PBEsol gives a wurtzite (2H) GaN layer 20 µm thick with a dopant density of 2 × 10^15 cm^-3 an excess energy over the binary phases of 0.0 meV per atom.
PBEsol gives 1.15 µm of Al3InP4, doped to 1e15 cm⁻³ an excess energy over the binary phases of 8.6 meV per atom.
PBEsol predicts that wz-AlGaN2 (thickness t = 8 µm, doping N = 1 × 10¹⁶ cm⁻³) has an excess energy over the binary phases of 7.9 meV per atom.
PBEsol predicts that 0.8-µm-thick GeSi doped at 1×10¹⁶ cm⁻³ has an excess energy over the binary phases of 14.4 meV per atom.